{"compound": "PdTe5", "space_group": "P2/m", "system": "applied [100]–[010] shear of +5.4%", "method": "HSE06", "lowest optical phonon at the zone centre (negative if imaginary) [cm⁻¹]": 41.33}